According to DFT (PBEsol), Ba₄AgZn (space group P4/mmm, #123) has an average DOS within approximately ±0.4 eV of the Fermi level of 1.016 states/eV per atom, a modulus of rigidity (Hill average) of 10.58 GPa, a Hill-averaged Young's modulus of 26.14 GPa, a C11 of 36.07 GPa, a C12 of 10.14 GPa and a C13 of 8.41 GPa. At the DFT (PBEsol) level, the (11-20) surface of HgPbO3 (space group R-3) (5.8 Å film) shows an E_surf of 0.58 J m-2. At the HSE06 hybrid DFT level, a (11-20) film of KCuCl₂ (roughly 10 angstroms thick, using the ordered phase's crystallographic axes) shows a computed bandgap of 4.78 eV. According to DSH, a neutral As vacancy in BaMnAs2O8 (space group C2/m) (36-atom cell) (remark: not the ground state; doubtful) has a computed widest gap in the density of states around EF of 1.908 eV, a computed HOMO-LUMO gap of 1.880 eV, a net spin magnetic moment per cell of 8 Bohr magnetons and a largest local magnetic moment (spin contribution) of 3.334 Bohr magnetons. At the HSE06 hybrid DFT level, the SrIn₈(100) surface (space group I4/mmm, #139) (19.6-Å-thick slab) (remark: doubtful: it includes the strain energy of another functional's geometry) shows an E_surf of 0.38 J m-2. According to r2SCAN+rVV10, Pd-site Cd in PdCu₆Zn (space group P-6m2, #187) (1 out of 6) has an average DOS within approximately ±0.4 eV of the Fermi level of 0.311 states/eV per atom. According to PET-MAD-S 1.6 (machine-learned potential), the ScCuB(100) surface (space group Cmcm, #63) (3.4-Å-thick slab) has an E_surf of 2.20 J m-2. According to HSE06 hybrid DFT, the (10-10) surface of MgCd2Se3 (space group P-3m1) (3.4 Å film) has an avg. NN distance rNN of 2.526 angstrom, a z_max − z_min of the slab's atomic positions of 3.059 angstrom and a shortest interatomic distance d_min of 2.455 angstrom. At the r2SCAN meta-GGA level, the V₃Ru₃Ga₂(11-20) surface (space group R3m, #160) (8.4-Å-thick slab) shows an avg. NN distance rNN of 2.478 angstrom, a z_max − z_min of the slab's atomic positions of 7.179 angstrom and a shortest interatomic distance d_min of 2.395 angstrom. According to DFT (PBEsol), O-site N in Rb₇Au₅O₂ (space group Immm, #71) (1 out of 4) has a net spin magnetic moment per cell of 1 Bohr magnetons and a largest local magnetic moment (spin contribution) of 0.538 Bohr magnetons. According to r2SCAN meta-GGA, Te-site Sb (6-fold site) in BaZnTe₂O₇ (space group Ama2, #40) (1 out of 8) (remark: doubtful: the moment doesn't fit the electron count, so bands are partly filled on this k-mesh) has a net spin magnetic moment per cell of 0.553 Bohr magnetons and a largest local magnetic moment (spin contribution) of 0.128 Bohr magnetons. According to SCAN, Al-site Pt in purple plague (AuAl₂) (1 out of 16) (remark: doubtful: it includes the strain energy of another functional's geometry) has an energy of substitution of 1.02 eV. At the AM05 level, the La₂RhSe(11-20) surface (space group R-3m, #166) (4.1-Å-thick slab) (remark: doubtful: it includes the strain energy of another functional's geometry) shows an E_surf of 0.87 J m-2. According to r2SCAN+D3(BJ), Hf₂Zr₃Se₇Te₃ (space group Cm, #8) (remark: doubtful: the gap is so narrow that the bands may be crossed or inverted) has a computed bandgap of 0.02 eV. At the r2SCAN+rVV10 level, Sb-site Mn (5-fold site) in stibnite (antimony trisulfide) (1 out of 16) shows an energy of substitution of -0.81 eV. At the SevenNet-l3i5 (machine-learned potential) level, a neutral Mg-site vacancy (site 2 of 5) in Mg₁₂PdIn₃ (space group P4/mmm, #123) (32-atom host supercell, chemical potentials taken from the elemental phases) shows a formation energy E_f of 0.63 eV. According to SevenNet-l3i5 (machine-learned potential), Mg₃BeCd₂Se₆ (space group P1, #1) has a bulk modulus B of 47 GPa. According to r2SCAN+D3(BJ), the Ta₅WMo₄(110) surface (space group P4/mmm, #123) (9.0-Å-thick slab) has an E_surf of 3.39 J m-2. At the HSEsol level, the Sr₃Al₂Si₂(010) surface (space group Immm, #71) (9.5-Å-thick slab) shows a computed bandgap of 0.00 eV. According to HSE06 hybrid DFT, the (100) surface of BaSrPtO3 (space group C2/m) (19.4 Å film) has an avg. NN distance rNN of 2.213 angstrom, a z_max − z_min of the slab's atomic positions of 17.11 angstrom and a shortest interatomic distance d_min of 2.012 angstrom. At the WC level, Si6CSn3Ge2 (space group C2) (remark: doubtful: it includes the strain energy of another functional's geometry) shows a formation energy per atom of 0.24 eV/atom. At the MS-PBEl level, Sn-site In in CaLa₂CSn (space group P2/m, #10) (1 out of 6) (remark: doubtful: it includes the strain energy of another functional's geometry) shows an energy of substitution of 1.02 eV. At the MACE-MPA-0 (machine-learned potential) level, TlInAs₂P₄Se₁₂ (space group P1, #1) shows a modulus of rigidity (Hill average) of 3.12 GPa, a Hill-averaged Young's modulus of 7.98 GPa, an ω_max(Γ) of the simulation cell of 463.5 1/cm, a mixing energy relative to TlAsP₂Se₆ and InAsP₂Se₆ in the P21 structure of -0.559 meV per atom, a VRH Poisson's ratio of 0.280 and an isotropic aggregate VP of 1.559 km s⁻¹. At the r2SCAN meta-GGA level, Mg-site Zn (next to 1 Ca and 11 Mg) in CaMg₈ (space group I4/mmm, #139) (1 out of 24) shows a cell length a of 9.603 angstrom, a c of 4.685 angstrom, a mean dopant-site bond length (CN = 12) of 3.159 angstrom and a relative change in volume per atom of -1.707 %.